DFT results

Q: What does HSE06 give for the Sb_{Ge}–V_{O} center in rutile GeO₂ (in its lowest form at each charge) (remark: the pair may not be bound; not checked against measurements)?
A: The ΔE_form at ε_vol = -1.5% (hydrostatic), q = +3, EF at VBM is 247 meV, the ΔE_form at ε_vol = +1.5% (hydrostatic), q = +3, EF at VBM is -258 meV, the ΔE_form (-2% biaxial strain, (001) plane, q = +3, EF at VBM) is 264 meV, the ΔE_form (+2% biaxial strain, (001) plane, q = +3, EF at VBM) is -397 meV, the strain-induced shift in formation energy for charge state q = +3 with EF at the valence band maximum, uniaxial stress along [100], ε = -1% is 21 meV and the strain-induced shift in formation energy for charge state q = +3 with EF at the valence band maximum, uniaxial stress along [100], ε = +1% is -69 meV.

Task: estimate the HSE06 result for the Zr_{Hf}–Cuᵢ center in monoclinic HfO₂ (in its lowest form at each charge) (remark: not checked against measurements).
Answer: ΔE_form at ε_vol = -1.5% (hydrostatic), q = +1, EF at VBM 117 meV, ΔE_form at ε_vol = +1.5% (hydrostatic), q = +1, EF at VBM -135 meV, ΔE_form (-2% biaxial strain, (001) plane, q = +1, EF at VBM) 160 meV, ΔE_form (+2% biaxial strain, (001) plane, q = +1, EF at VBM) -232 meV, strain-induced shift in formation energy for charge state q = +1 with EF at the valence band maximum, uniaxial stress along [100], ε = -1% 11 meV and strain-induced shift in formation energy for charge state q = +1 with EF at the valence band maximum, uniaxial stress along [100], ε = +1% -13 meV

Task: estimate the HSE06 result for the Mg_{Ga}–V_{P} center in zinc-blende GaP (in its lowest form at each charge) (remark: not checked against measurements).
Answer: formation energy change ΔE_form of the defect in charge state 0 for a -1.5% hydrostatic change in cell volume -63 meV, formation energy change ΔE_form of the defect in charge state 0 for a +1.5% hydrostatic change in cell volume 43 meV, strain-induced change in formation energy of the defect in charge state 0, most favourable orientation, (001) biaxial strain of -2% -181 meV, strain-induced change in formation energy of the defect in charge state 0, most favourable orientation, (001) biaxial strain of +2% 13 meV, E_form(ε = -1%) − E_form(ε = 0), uniaxial σ ∥ [110], q = 0, lowest-energy orientation -56 meV and E_form(ε = +1%) − E_form(ε = 0), uniaxial σ ∥ [110], q = 0, lowest-energy orientation -8 meV

Task: estimate the HSE06 result for Ta on Zr's site next to a vacancy of O in monoclinic ZrO2 [P21/c] (in its lowest form at each charge) (remark: the supercell may bias an open shell's anisotropy; not checked against measurements).
Answer: formation energy change ΔE_form of the defect in charge state 0 for a -1.5% hydrostatic change in cell volume -85 meV, formation energy change ΔE_form of the defect in charge state 0 for a +1.5% hydrostatic change in cell volume 80 meV, strain-induced shift in formation energy under -2% in-plane biaxial strain on (001), charge state q = 0 -145 meV, strain-induced shift in formation energy under +2% in-plane biaxial strain on (001), charge state q = 0 53 meV, formation energy change ΔE_form of the defect in charge state 0 (uniaxial stress ∥ [100], -1% strain) -21 meV and formation energy change ΔE_form of the defect in charge state 0 (uniaxial stress ∥ [100], +1% strain) 18 meV

Q: What does HSE06 give for the Ga_{Si}–Pt_{Si} center in diamond cubic Si [Fd3̄m] (in its lowest form at each charge)?
A: The formation energy change ΔE_form of the defect in charge state 0 for a -1.5% hydrostatic change in cell volume is 22 meV, the formation energy change ΔE_form of the defect in charge state 0 for a +1.5% hydrostatic change in cell volume is -22 meV, the strain-induced change in formation energy of the defect in charge state 0, most favourable orientation, (001) biaxial strain of -2% is -85 meV, the strain-induced change in formation energy of the defect in charge state 0, most favourable orientation, (001) biaxial strain of +2% is -133 meV, the E_form(ε = -1%) − E_form(ε = 0), uniaxial σ ∥ [110], q = 0, lowest-energy orientation is -27 meV and the E_form(ε = +1%) − E_form(ε = 0), uniaxial σ ∥ [110], q = 0, lowest-energy orientation is -79 meV.

Q: What does HSE06 give for the B_{Si}–Mg_{Si} center in β-Si₃N₄ (in its lowest form at each charge) (remark: the supercell may bias an open shell's anisotropy; not checked against measurements)?
A: The formation energy change ΔE_form of the defect in charge state 0 for a -1.5% hydrostatic change in cell volume is 104 meV, the formation energy change ΔE_form of the defect in charge state 0 for a +1.5% hydrostatic change in cell volume is -123 meV, the strain-induced shift in formation energy under -2% in-plane biaxial strain on (001), charge state q = 0 is 518 meV, the strain-induced shift in formation energy under +2% in-plane biaxial strain on (001), charge state q = 0 is -759 meV, the E_form(ε = -1%) − E_form(ε = 0), uniaxial σ ∥ [100], q = 0, lowest-energy orientation is 16 meV and the E_form(ε = +1%) − E_form(ε = 0), uniaxial σ ∥ [100], q = 0, lowest-energy orientation is -148 meV.

Task: estimate the HSE06 result for Au_{Ga} in CuAu-I ordered In₀.₅Ga₀.₅As [P4̄m2] (an ordered alloy, in its lowest form at each charge) (remark: not checked against measurements).
Answer: ΔE_form at ε_vol = -1.5% (hydrostatic), q = -1, EF at VBM 22 meV, ΔE_form at ε_vol = +1.5% (hydrostatic), q = -1, EF at VBM -22 meV, ΔE_form (-2% biaxial strain, (001) plane, q = -1, EF at VBM) 102 meV, ΔE_form (+2% biaxial strain, (001) plane, q = -1, EF at VBM) -140 meV, formation energy at -1% strain under uniaxial stress along [100] (tetragonal axes) relative to the unstrained crystal, charge state -1, Fermi level at the valence band maximum -13 meV and formation energy at +1% strain under uniaxial stress along [100] (tetragonal axes) relative to the unstrained crystal, charge state -1, Fermi level at the valence band maximum -61 meV

Task: estimate the HSE06 result for the Ga_{Mg}–V_{O} center in B1 MgO (in its lowest form at each charge) (remark: not checked against measurements).
Answer: ΔE_form at ε_vol = -1.5% (hydrostatic), q = -1, EF at VBM 227 meV, ΔE_form at ε_vol = +1.5% (hydrostatic), q = -1, EF at VBM -228 meV, strain-induced change in formation energy of the defect in charge state -1 with the Fermi level at the valence band maximum, most favourable orientation, (001) biaxial strain of -2% 322 meV, strain-induced change in formation energy of the defect in charge state -1 with the Fermi level at the valence band maximum, most favourable orientation, (001) biaxial strain of +2% -513 meV, ΔE_form (-1% strain, uniaxial stress ∥ [110], q = -1, EF at VBM, most stable orientation) 54 meV and ΔE_form (+1% strain, uniaxial stress ∥ [110], q = -1, EF at VBM, most stable orientation) -163 meV

Q: What does HSE06 give for the Ta_{Hf}–Oᵢ center in ordered Hf₀.₅Zr₀.₅O₂ [Pc] (an ordered alloy, in its lowest form at each charge) (remark: not checked against measurements)?
A: The ΔE_form at ε_vol = -1.5% (hydrostatic), q = +1, EF at VBM is 56 meV, the ΔE_form at ε_vol = +1.5% (hydrostatic), q = +1, EF at VBM is -67 meV, the ΔE_form (-2% biaxial strain, (001) plane, q = +1, EF at VBM) is -73 meV, the ΔE_form (+2% biaxial strain, (001) plane, q = +1, EF at VBM) is 27 meV, the strain-induced shift in formation energy for charge state q = +1 with EF at the valence band maximum, uniaxial stress along [100], ε = -1% is 29 meV and the strain-induced shift in formation energy for charge state q = +1 with EF at the valence band maximum, uniaxial stress along [100], ε = +1% is -32 meV.

Q: What does PBEsol give for Pt_{Ta} in B1 TaC (remark: not checked against measurements)?
A: The hydrostatic strain-induced shift in formation energy at ΔV/V = -1.5% is 25 meV, the hydrostatic strain-induced shift in formation energy at ΔV/V = +1.5% is -28 meV, the strain-induced change in formation energy, (001) biaxial strain of -2% is -15 meV, the strain-induced change in formation energy, (001) biaxial strain of +2% is -118 meV, the formation energy change ΔE_form (uniaxial stress ∥ [100], -1% strain) is 4 meV and the formation energy change ΔE_form (uniaxial stress ∥ [100], +1% strain) is -25 meV.

Task: estimate the HSE06 result for the B_{Si}–V_{Si} center in 3C-SiC [F4̄3m] (in its lowest form at each charge) (remark: the spin is unsure; the pair may not be bound; not checked against measurements).
Answer: ΔE_form at ε_vol = -1.5% (hydrostatic), q = -2, EF at VBM -83 meV, ΔE_form at ε_vol = +1.5% (hydrostatic), q = -2, EF at VBM 64 meV, strain-induced change in formation energy of the defect in charge state -2 with the Fermi level at the valence band maximum, most favourable orientation, (001) biaxial strain of -2% -412 meV, strain-induced change in formation energy of the defect in charge state -2 with the Fermi level at the valence band maximum, most favourable orientation, (001) biaxial strain of +2% -298 meV, ΔE_form (-1% strain, uniaxial stress ∥ [110], q = -2, EF at VBM, most stable orientation) -206 meV and ΔE_form (+1% strain, uniaxial stress ∥ [110], q = -2, EF at VBM, most stable orientation) -88 meV

Q: What does HSE06 give for Tc_{Al} in α-Al₂O₃ (in its lowest form at each charge) (remark: the supercell may bias an open shell's anisotropy; not checked against measurements)?
A: The ΔE_form at ε_vol = -1.5% (hydrostatic), q = -1, EF at VBM is 230 meV, the ΔE_form at ε_vol = +1.5% (hydrostatic), q = -1, EF at VBM is -223 meV, the ΔE_form (-2% biaxial strain, (001) plane, q = -1, EF at VBM) is 379 meV, the ΔE_form (+2% biaxial strain, (001) plane, q = -1, EF at VBM) is -626 meV, the ΔE_form (-1% strain, uniaxial stress ∥ [100], q = -1, EF at VBM, most stable orientation) is 66 meV and the ΔE_form (+1% strain, uniaxial stress ∥ [100], q = -1, EF at VBM, most stable orientation) is -111 meV.

Q: What does HSE06 give for the Be_{Ga}–Ca_{Ga} center in wurtzite GaN (in its lowest form at each charge) (remark: not checked against measurements)?
A: The ΔE_form at ε_vol = -1.5% (hydrostatic), q = -1, EF at VBM is 63 meV, the ΔE_form at ε_vol = +1.5% (hydrostatic), q = -1, EF at VBM is -70 meV, the ΔE_form (-2% biaxial strain, (001) plane, q = -1, EF at VBM) is 72 meV, the ΔE_form (+2% biaxial strain, (001) plane, q = -1, EF at VBM) is -303 meV, the ΔE_form (-1% strain, uniaxial stress ∥ [100], q = -1, EF at VBM, most stable orientation) is -30 meV and the ΔE_form (+1% strain, uniaxial stress ∥ [100], q = -1, EF at VBM, most stable orientation) is -72 meV.

Task: estimate the HSE06 result for Sn_{Al} in B3 AlAs (in its lowest form at each charge) (remark: not checked against measurements).
Answer: ΔE_form at ε_vol = -1.5% (hydrostatic), q = +1, EF at VBM 70 meV, ΔE_form at ε_vol = +1.5% (hydrostatic), q = +1, EF at VBM -66 meV, ΔE_form (-2% biaxial strain, (001) plane, q = +1, EF at VBM) 171 meV, ΔE_form (+2% biaxial strain, (001) plane, q = +1, EF at VBM) 34 meV, strain-induced shift in formation energy for charge state q = +1 with EF at the valence band maximum, uniaxial stress along [110], ε = -1% 85 meV and strain-induced shift in formation energy for charge state q = +1 with EF at the valence band maximum, uniaxial stress along [110], ε = +1% 8 meV

Q: What does HSE06 give for Pd_{In} in zinc-blende InP (in its lowest form at each charge) (remark: the spin is unsure)?
A: The ΔE_form at ε_vol = -1.5% (hydrostatic), q = -1, EF at VBM is -84 meV, the ΔE_form at ε_vol = +1.5% (hydrostatic), q = -1, EF at VBM is 79 meV, the strain-induced change in formation energy of the defect in charge state -1 with the Fermi level at the valence band maximum, most favourable orientation, (001) biaxial strain of -2% is -285 meV, the strain-induced change in formation energy of the defect in charge state -1 with the Fermi level at the valence band maximum, most favourable orientation, (001) biaxial strain of +2% is -104 meV, the ΔE_form (-1% strain, uniaxial stress ∥ [110], q = -1, EF at VBM, most stable orientation) is -94 meV and the ΔE_form (+1% strain, uniaxial stress ∥ [110], q = -1, EF at VBM, most stable orientation) is -60 meV.

Task: estimate the HSE06 result for Pb_{Zn} in zinc-blende ZnS [F4̄3m] (in its lowest form at each charge) (remark: not checked against measurements).
Answer: ΔE_form at ε_vol = -1.5% (hydrostatic), q = +1, EF at VBM 158 meV, ΔE_form at ε_vol = +1.5% (hydrostatic), q = +1, EF at VBM -152 meV, ΔE_form (-2% biaxial strain, (001) plane, q = +1, EF at VBM) 223 meV, ΔE_form (+2% biaxial strain, (001) plane, q = +1, EF at VBM) -79 meV, strain-induced shift in formation energy for charge state q = +1 with EF at the valence band maximum, uniaxial stress along [110], ε = -1% 84 meV and strain-induced shift in formation energy for charge state q = +1 with EF at the valence band maximum, uniaxial stress along [110], ε = +1% -20 meV

Q: What does HSE06 give for the Ga_{As}–N_{As} center in zinc-blende GaAs [F4̄3m] (in its lowest form at each charge)?
A: The ΔE_form at ε_vol = -1.5% (hydrostatic), q = -1, EF at VBM is -177 meV, the ΔE_form at ε_vol = +1.5% (hydrostatic), q = -1, EF at VBM is 165 meV, the strain-induced change in formation energy of the defect in charge state -1 with the Fermi level at the valence band maximum, most favourable orientation, (001) biaxial strain of -2% is -426 meV, the strain-induced change in formation energy of the defect in charge state -1 with the Fermi level at the valence band maximum, most favourable orientation, (001) biaxial strain of +2% is 18 meV, the ΔE_form (-1% strain, uniaxial stress ∥ [110], q = -1, EF at VBM, most stable orientation) is -152 meV and the ΔE_form (+1% strain, uniaxial stress ∥ [110], q = -1, EF at VBM, most stable orientation) is 2 meV.

Task: estimate the HSE06 result for the C_{O}–S_{O} center in beta-Ga₂O₃ [C2/m] (in its lowest form at each charge) (remark: not checked against measurements).
Answer: formation energy change ΔE_form of the defect in charge state 0 for a -1.5% hydrostatic change in cell volume 268 meV, formation energy change ΔE_form of the defect in charge state 0 for a +1.5% hydrostatic change in cell volume -264 meV, strain-induced shift in formation energy under -2% in-plane biaxial strain on (001), charge state q = 0 772 meV, strain-induced shift in formation energy under +2% in-plane biaxial strain on (001), charge state q = 0 -768 meV, formation energy change ΔE_form of the defect in charge state 0 (uniaxial stress ∥ [100], -1% strain) 104 meV and formation energy change ΔE_form of the defect in charge state 0 (uniaxial stress ∥ [100], +1% strain) -98 meV

Task: estimate the HSE06 result for the F_{O}–N_{O} center in rhombohedral LaAlO₃ (in its lowest form at each charge) (remark: rough, as the host's stress is far from linear; the supercell may bias an open shell's anisotropy; not checked against measurements).
Answer: ΔE_form at ε_vol = -1.5% (hydrostatic), q = +1, EF at VBM 67 meV, ΔE_form at ε_vol = +1.5% (hydrostatic), q = +1, EF at VBM -68 meV, ΔE_form (+2% biaxial strain, (001) plane, q = +1, EF at VBM) -88 meV, ΔE_form (-1% strain, uniaxial stress ∥ [100], q = +1, EF at VBM, most stable orientation) 73 meV and ΔE_form (+1% strain, uniaxial stress ∥ [100], q = +1, EF at VBM, most stable orientation) -12 meV

Task: estimate the HSE06 result for Be on Al's site next to Ca on Al's site in wurtzite AlN [P63mc] (in its lowest form at each charge) (remark: the pair may not be bound; not checked against measurements).
Answer: ΔE_form at ε_vol = -1.5% (hydrostatic), q = -2, EF at VBM 170 meV, ΔE_form at ε_vol = +1.5% (hydrostatic), q = -2, EF at VBM -176 meV, ΔE_form (-2% biaxial strain, (001) plane, q = -2, EF at VBM) 755 meV, ΔE_form (+2% biaxial strain, (001) plane, q = -2, EF at VBM) -869 meV, ΔE_form (-1% strain, uniaxial stress ∥ [100], q = -2, EF at VBM, most stable orientation) 147 meV and ΔE_form (+1% strain, uniaxial stress ∥ [100], q = -2, EF at VBM, most stable orientation) -156 meV

Task: estimate the HSE06 result for the Mo_{In}–Fᵢ center in bixbyite In₂O₃ (in its lowest form at each charge) (remark: the supercell may bias an open shell's anisotropy; not checked against measurements).
Answer: ΔE_form at ε_vol = -1.5% (hydrostatic), q = +1, EF at VBM 21 meV, ΔE_form at ε_vol = +1.5% (hydrostatic), q = +1, EF at VBM -18 meV, strain-induced change in formation energy of the defect in charge state +1 with the Fermi level at the valence band maximum, most favourable orientation, (001) biaxial strain of -2% 45 meV, strain-induced change in formation energy of the defect in charge state +1 with the Fermi level at the valence band maximum, most favourable orientation, (001) biaxial strain of +2% -28 meV, ΔE_form (-1% strain, uniaxial stress ∥ [110], q = +1, EF at VBM, most stable orientation) -15 meV and ΔE_form (+1% strain, uniaxial stress ∥ [110], q = +1, EF at VBM, most stable orientation) -41 meV

Task: estimate the HSE06 result for the Al_{Si}–As_{Si} center in alpha-quartz SiO₂ (in its lowest form at each charge) (remark: the supercell may bias an open shell's anisotropy; not checked against measurements).
Answer: ΔE_form at ε_vol = -1.5% (hydrostatic), q = +1, EF at VBM 7 meV, ΔE_form at ε_vol = +1.5% (hydrostatic), q = +1, EF at VBM -1 meV, ΔE_form (-2% biaxial strain, (001) plane, q = +1, EF at VBM) -2 meV, ΔE_form (+2% biaxial strain, (001) plane, q = +1, EF at VBM) 24 meV, ΔE_form (-1% strain, uniaxial stress ∥ [100], q = +1, EF at VBM, most stable orientation) -12 meV and ΔE_form (+1% strain, uniaxial stress ∥ [100], q = +1, EF at VBM, most stable orientation) 3 meV

Task: estimate the HSE06 result for P on Si's site next to a vacancy of Zr in ZrSiO4 [I41/amd] (in its lowest form at each charge) (remark: not checked against measurements).
Answer: ΔE_form at ε_vol = -1.5% (hydrostatic), q = -3, EF at VBM 169 meV, ΔE_form at ε_vol = +1.5% (hydrostatic), q = -3, EF at VBM -213 meV, ΔE_form (-2% biaxial strain, (001) plane, q = -3, EF at VBM) 165 meV, ΔE_form (+2% biaxial strain, (001) plane, q = -3, EF at VBM) -431 meV, ΔE_form (-1% strain, uniaxial stress ∥ [100], q = -3, EF at VBM, most stable orientation) 34 meV and ΔE_form (+1% strain, uniaxial stress ∥ [100], q = -3, EF at VBM, most stable orientation) -111 meV

Task: estimate the HSE06 result for Al_{Zn} in sphalerite ZnTe (in its lowest form at each charge) (remark: not checked against measurements).
Answer: ΔE_form at ε_vol = -1.5% (hydrostatic), q = +1, EF at VBM 28 meV, ΔE_form at ε_vol = +1.5% (hydrostatic), q = +1, EF at VBM -26 meV, ΔE_form (-2% biaxial strain, (001) plane, q = +1, EF at VBM) 94 meV, ΔE_form (+2% biaxial strain, (001) plane, q = +1, EF at VBM) 65 meV, strain-induced shift in formation energy for charge state q = +1 with EF at the valence band maximum, uniaxial stress along [110], ε = -1% 56 meV and strain-induced shift in formation energy for charge state q = +1 with EF at the valence band maximum, uniaxial stress along [110], ε = +1% 17 meV

Q: What does HSE06 give for Hg on Ge's site in diamond-cubic Ge [Fd-3m] (in its lowest form at each charge)?
A: The ΔE_form at ε_vol = -1.5% (hydrostatic), q = -1, EF at VBM is 74 meV, the ΔE_form at ε_vol = +1.5% (hydrostatic), q = -1, EF at VBM is -74 meV, the strain-induced change in formation energy of the defect in charge state -1 with the Fermi level at the valence band maximum, most favourable orientation, (001) biaxial strain of -2% is -52 meV, the strain-induced change in formation energy of the defect in charge state -1 with the Fermi level at the valence band maximum, most favourable orientation, (001) biaxial strain of +2% is -402 meV, the ΔE_form (-1% strain, uniaxial stress ∥ [110], q = -1, EF at VBM, most stable orientation) is -88 meV and the ΔE_form (+1% strain, uniaxial stress ∥ [110], q = -1, EF at VBM, most stable orientation) is -101 meV.